Calculated properties

Task: estimate the LDA result for monoclinic NaGaAs (C2/m, no. 12) ((001) plane strained biaxially by -3%) (remark: without LO-TO splitting).
Answer: highest optical phonon frequency at Γ 288 cm-1